Calculated properties

formula  symmetry  case  method  remark  transverse wave speed c_T in a polycrystalline solid [km/s]  Debye temperature from elastic wave velocities [K]
Li₂CdPbO₄  Imma  Imma chemical order, 62% hetero-pairs  SevenNet-l3i5 (machine-learned potential)  -  2.674  388.0
UIr₂Si₂  I4/mmm  -  PBEsol  -  2.866  377.2
In₄Al₂P₃As₃  P3m1  -  GAM  -  2.800  311.2
Nb₃Cr  P6₃/mmc  -  PBEsol  -  2.734  359.7
TaFeAs  P-62m  -  PBEsol  -  2.792  389.8
gallium niobate (GaNbO₄)  Pnc2  -  PBEsol  -  3.425  520.7
GdPdSn  P-62m  -  HSE06  -  2.265  267.9
BaSr₂MgTe₄  Imma  -  SevenNet-l3i5 (machine-learned potential)  -  1.709  170.7
HfTa2Fe3  P4/mmm  -  PBEsol  -  2.336  322.6
PbZn₂O₃  Immm  -  LDA  -  2.612  380.2
TiAg₂Al  P4/mmm  -  HSE06  -  2.425  315.7
HgZn₂Te₃  Imm2  -  SG4  -  1.714  184.1
MgMn₄S₃Se₂  R3m  -  PBEsol  not the ground state  1.968  232.9
CoPd₃  P4/nmm  fixed CoNi₃ cell  PBEsol  -  3.534  544.1
CuGaSiSe₄  Ama2  -  PET-OMat-S (machine-learned potential)  -  2.091  239.3
Mn2Co4SiGe  P4/mmm  -  PBEsol  -  3.615  540.2
MgTiCdGa  Pmmm  fixed MgTiZnGa cell  PBEsol  -  3.226  426.7
MgPt₂Ni  P4/mmm  ferromagnetic  PBEsol  -  2.399  332.2
Cs4Au2PAs  Amm2  -  r²SCAN  -  1.014  102.6
Mg₂ZrTaN₄  Imma  Imma chemical order, 62% hetero-pairs  PET-OMat-S (machine-learned potential)  -  4.590  682.7
Ba2AgNiSb2  P-6m2  -  PBEsol  -  1.940  210.0
MgHg₂S₃  Cm  Cm ordering  PET-OMAD-S (machine-learned potential)  -  1.620  187.8
TaW₇  C2/m  -  PBEsol  -  2.768  365.9
Ti₄CoPd  P4/mmm  -  r²SCAN  -  3.174  426.5